Simulation summary

Crystal & Symmetry & System & Method & Remark & Substitution energy [eV] \\
\hline
Co$_2$AlSi$_2$ & P-3m1 & cadmium-for-aluminum substitution (Cd$_\text{Al}$), 1 out of 9 & r²SCAN & - & 2.6 \\
Ca$_3$Pd$_2$ & R-3 & lanthanum-for-calcium substitution (La$_\text{Ca}$) (14-fold site), 1 out of 18 & r²SCAN & - & -0.2 \\
rock-salt strontium oxide & - & tantalum-for-strontium substitution (Ta$_\text{Sr}$), 1 out of 16 & AM05 & doubtful: it includes the strain energy of another functional's geometry & 4.8 \\
C15 ScAl$_2$ & - & hafnium-for-scandium substitution (Hf$_\text{Sc}$), 1 out of 8 & r²SCAN & - & 0.1 \\
Cd$_2$Hg$_4$Se$_3$Te$_3$ & Cm & lithium-for-mercury substitution (Li$_\text{Hg}$) (next to 2 Se and 2 Te), 1 out of 12 & r2SCAN+SOC & doubtful: it includes the strain energy of another functional's geometry & -1.2 \\
CuAu-type copper indium sulfide & - & bromine-for-sulfur substitution (Br$_\text{S}$), 1 out of 16 & r2SCAN+SOC & doubtful: it includes the strain energy of another functional's geometry & 1.3 \\
TaMo3S7Se & P3m1 & Cl substituting for Se, 1 in 4 & r2SCAN+D3(BJ) & - & 0.4 \\
TiCo$_2$Pt & P4$_2$/mmc & scandium-for-titanium substitution (Sc$_\text{Ti}$), 1 out of 8 & PBEsol & - & 0.4 \\
Pd2AgSn & P4/mmm & Pt substituting for Pd (next to 8 Pd and 4 Sn), 1 in 16 & r²SCAN & - & 0.1 \\
K$_2$HgSnSe$_4$ & I-42m & indium-for-mercury substitution (In$_\text{Hg}$), 1 out of 4 & PBEsol & - & -0.2 \\
ScAlO3 perovskite & Pnma & Ca substituting for Sc, 1 in 8 & SevenNet-0+D3(BJ) (machine-learned potential) & - & 2.8 \\
NbTi2Si2C5 & P3m1 & Ge substituting for Si (site 1 of 2), 1 in 8 & PBEsol & - & 1.2 \\
Ir$_2$Si & Pnma & antimony-for-iridium substitution (Sb$_\text{Ir}$) (site 1 of 2), 1 out of 16 & PBEsol & - & 2.4 \\
La$_2$PdSi$_3$ & P6/mmm & lead-for-silicon substitution (Pb$_\text{Si}$), 1 out of 12 & r²SCAN & - & 1.3 \\
BaZrO$_3$ (barium zirconate) & Imma & potassium-for-barium substitution (K$_\text{Ba}$), 1 out of 8 & r²SCAN & doubtful: it includes the strain energy of another functional's geometry & 4.6 \\
MgHgSn2P4 & I-4 & As substituting for P, 1 in 16 & HSE06 & - & 0.0 \\
B2 cobalt monosilicide & - & molybdenum-for-cobalt substitution (Mo$_\text{Co}$), 1 out of 16 & BEEF-vdW & doubtful: it includes the strain energy of another functional's geometry & 0.5 \\
CaY$_2$Al$_9$ & R-3m & lutetium-for-yttrium substitution (Lu$_\text{Y}$), 1 out of 8 & LDA & doubtful: it includes the strain energy of another functional's geometry & 0.2 \\
MgPd$_3$Au$_3$ & P6$_3$/m & cadmium-for-palladium substitution (Cd$_\text{Pd}$), 1 out of 12 & PET-OMat-S (machine-learned potential) & - & -0.1 \\
Sc2Hf2Co3 & R-3m & Nb substituting for Sc, 1 in 8 & r2SCAN-L & doubtful: it includes the strain energy of another functional's geometry & 0.8 \\
A15 Ta$_3$Sn & - & tungsten-for-tantalum substitution (W$_\text{Ta}$), 1 out of 24 & PBEsol & - & 0.3 \\
Ca$_3$N$_2$ (calcium nitride) & R-3c & silver-for-calcium substitution (Ag$_\text{Ca}$), 1 out of 18 & r2SCAN+D3(BJ) & - & 3.4 \\
La$_2$Rh$_3$Ge & P6$_3$/mmc & aluminum-for-germanium substitution (Al$_\text{Ge}$), 1 out of 6 & vdW-DF2 & doubtful: it includes the strain energy of another functional's geometry & -0.8 \\
ordered In$_{0.5}$Ga$_{0.5}$P$_{0.25}$As$_{0.75}$ & Pm & nitrogen-for-arsenic substitution (N$_\text{As}$) (site 6 of 6), 1 out of 12 & LDA & doubtful: it includes the strain energy of another functional's geometry & 1.0 \\
Ti2RhN & R-3m & C substituting for N, 1 in 7 & r²SCAN & - & 1.7 \\
CoNi$_3$Ge$_2$Si$_2$ & Amm2 & platinum-for-cobalt substitution (Pt$_\text{Co}$), 1 out of 4 & HSE06 & - & -1.0 \\
Hg$_4$Zn$_2$Se$_3$Te$_3$ & P3m1 & copper-for-zinc substitution (Cu$_\text{Zn}$) (next to 4 Se), 1 out of 6 & OFR2 & doubtful: it includes the strain energy of another functional's geometry & 1.4 \\
CuO (cupric oxide) & I4/m & aluminum-for-copper substitution (Al$_\text{Cu}$), 1 out of 16 & PBEsol & - & -4.9 \\
ordered ScCu$_2$Ga$_{1.5}$Al$_{0.5}$ & P-4m2 & nickel-for-copper substitution (Ni$_\text{Cu}$) (site 1 of 3), 1 out of 16 & PBEsol & - & -0.3 \\
RuRhPt$_2$Al$_4$ & P4mm & gold-for-ruthenium substitution (Au$_\text{Ru}$), 1 out of 4 & r²SCAN & - & 1.6 \\
LiZnBO3 & P-1 & Ga substituting for B (site 2 of 2), 1 in 8 & PBEsol & doubtful: the cell isn't fully relaxed & 2.8 \\
Nb2V2C3 & R3m & Mn substituting for Nb (6-fold site), 1 in 8 & HSE06 & - & 4.0 \\